| crystal | case | functional | remark | adsorption energy (negative if bound) [eV] |
|---|---|---|---|---|
| N₂(ads) on clean Al(111) | molecular adsorbate, areal density 0.91 nm⁻² | r2SCAN+rVV10 | this method missed its lab check | -0.08 |